Formula, Symmetry, System, experiment, Theory, Remark, Result
InGaP2, P-4m2, -, InGaP2 (phase not stated): band gap = 1.83 eV (p-type), HSE06, -, calculated largest gap near EF 1.811 eV; calculated energy gap between occupied and unoccupied states 1.811 eV
Cu3Au-type VIr3, -, "(311) face, 4.6 Å thick", -, HSE12s, -, calculated band gap Eg 0.0 eV
Ga2B4As3Sb3, P3m1, "neutral Sb vacancy (site 3 of 3), 36-atom cell", -, r²SCAN, doubtful, net spin magnetisation per cell 0.100 μ_B; largest atomic spin magnetic moment 0.024 μ_B
potassium chromium disulfide (KCrS2), P-3m1, "(11-20) face, 7.2 Å thick", -, HSE06, -, ionization energy 4.3 eV
Cd2ZnTe3 (cadmium zinc telluride), P1, "selenium replacing tellurium (site 6 of 6), 1 of 12 replaced", -, r²SCAN, -, substitutional energy -0.4 eV
Fe-Pd compound FePd3, R-3m, "(11-20) face, 6.8 Å thick", -, HSE06, "doubtful: the cells may be in different spin or electronic states, so their differences needn't come from the stated change", net magnetic moment μ 1.0 Bohr magnetons per atom
BaFeSi3, I4mm, "(100) surface, 6.4 Å film", -, HSE06, -, calculated band gap Eg 0.0 eV
Zr-Pd-Zn compound Zr3Pd2Zn, P4mm, "gold replacing palladium (13-fold site), 1 of 8 replaced", -, r²SCAN, -, lattice constant a 3.308 Å; c lattice constant 10.21 Å; avg. dopant–NN distance (13 neighbors) 2.975 Å; ΔV/V (per-atom volumes) 0.687 %
Al2 As1 P1, -, "(110) film, t ≈ 8 Å, outermost As atoms replaced with Sb", -, HSE06, -, ionization energy 5.8 eV
BaAgCuS2, Cmme, -, -, HSE06, -, mean atomic volume 22 A^3/atom
zirconium vanadate (ZrV2O7), Pa-3, "lutetium replacing zirconium, 1 of 4 replaced", -, MS0, doubtful: it includes the strain energy of another functional's geometry, substitutional energy 2.8 eV
open-framework silicon (Si24), -, "substitutional niobium (site 2 of 3), 1 of 36 replaced", -, r²SCAN, -, lattice constant a 3.825 Å; b-axis length 10.75 Å; c lattice constant 12.80 Å; avg. dopant–NN distance (4 neighbors) 2.535 Å; ΔV/V (per-atom volumes) 1.075 %